Within rVV10, PtNbSe2Te2 in #164 is found to have a computed band-gap energy of 0.00 eV.
Within HSE06, B3N in #65 is found to have a computed band-gap energy of 0.00 eV.
Experiment gives BaTiO3 (Pm-3m) at ambient pressure a band gap of 3.41 eV (thermal gap from high-temperature equilibrium conductivity (above 600 C), conductivity minimum vs PO2). cubic BaTiO3 in Pm-3m (at 8 GPa) was studied in B3LYP, where its computed band-gap energy equals 3.65 eV.
Within HSEsol, HoNaO2 in #12 (P2/m site ordering, fraction of unlike pairs = 50%) is found to have a computed band-gap energy of 5.18 eV.